r²SCAN+rVV10 predicts that Rb4NbO4 (I-4) has a distance between the nearest niobium and oxygen atoms of 1.86 angstrom and a distance between the nearest rubidium and oxygen atoms of 2.78 angstrom.